Simulation summary

crystal & space group & system & method & result \\
\hline
Al0.969B0.031As & No. 216 & configurationally random alloy & DFT-HSE06 & calculated E_gap with SO coupling 1.96 eV; calculated minimum direct band gap over the sampled k-points 2.86 eV; calculated band gap bowing parameter 1.28 eV \\
MgTi0.875Ge0.125O3 & R-3 & random alloy & DFT-HSE06 & calculated E_gap with SO coupling 5.27 eV \\
InTa0.25Nb0.75O4 & No. 13 & configurationally random alloy & DFT-HSE06 & calculated E_gap with SO coupling 4.88 eV; calculated Eg^dir 5.02 eV; calculated band gap bowing parameter 0.33 eV \\
Ge0.375Sn0.625Se & Pnma & random alloy & DFT-HSE06 & calculated E_gap with SO coupling 1.16 eV; calculated Eg^dir 1.56 eV; calculated band gap bowing parameter 0.16 eV \\